Calculated properties

hexagonal Hf3Ni2Au3 (space group P-62m, hexagonal) was studied in r2SCAN, where its DOS at the Fermi level equals 0.60 per eV per atom. rhombohedral Y4AgZnAl2 (space group R-3m, rhombohedral) was studied in r2SCAN, where its DOS at the Fermi level equals 0.72 per eV per atom.